| Formula | System | Theory | Remark | Principal component of A(¹⁷⁷Hf) with the smallest absolute value [MHz] | ¹⁷⁷Hf HFC principal value Aii (second largest in magnitude) [MHz] | ¹⁷⁷Hf principal hyperfine coupling constant (largest in magnitude) [MHz] |
|---|---|---|---|---|---|---|
| m-hafnium oxide | oxygen divacancy (VO–VO), charge -1, spin 1/2, on the O site with 4 Hf at a mean 2.20 Å and the O site with 4 Hf at a mean 2.20 Å, about Ci symmetry, nucleus: Hf with 6 O at 2.04 to 2.26 Å, 3.32 Å from the atom with the most spin, mean of 2 alike | hybrid DFT (HSE06) | hardly checked against measurements for such a metal; the orbital term is left out, and may be large; the isotropic part lacks core polarization | -7.33 | -14.5 | -17.4 |